DFT results

Calculations on the (H$_{i}$ + V$_{O}$) complex in alpha-quartz silica (space group P3$_2$21, trigonal) (charge -1, C1 symmetry, local vibrational mode: the 2nd highest of 2, in a phonon gap) with r2SCAN meta-GGA yield a fraction of the mode's kinetic energy localized on the defect's H atom of 0.32, a fractional contribution of a nearby oxygen atom to the kinetic energy of the mode (greater of 2 such contributions) of 0.26, a fractional contribution of a nearby silicon atom to the kinetic energy of the mode (greater of 2 such contributions) of 0.12, a normalised kinetic energy distribution (KED) weight of the O atom contributing less to the mode out of 2 nearby of 0.10, a normalised kinetic energy distribution (KED) weight of the Si atom contributing less to the mode out of 2 nearby of 0.07 and a kinetic energy fraction of the mode localized on a Si neighbor at 1.53 Å from the defect H of 0.02.

With r2SCAN meta-GGA, we obtain for B on Si's site next to Sn on Si's site in diamond cubic Si (space group Fd-3m) (charge -1, C3v symmetry, local vibrational mode: the 2nd highest of 2) a fraction of the mode's kinetic energy localized on the defect's B atom of 0.83, a fraction of the mode's kinetic energy on a Si atom 2.06 Å from the defect's B atom (largest fraction among 3 such atoms) of 0.04, a 2nd largest fractional contribution to the mode kinetic energy among the 3 Si neighbours 2.06 Å away from the B of the defect of 0.04, a mode KE fraction on one Si at 2.06 Å from defect B (3rd highest of 3 values) of 0.04 and an angular deviation from ⟨111⟩ of the motion of the boron atom in the defect of 0 °.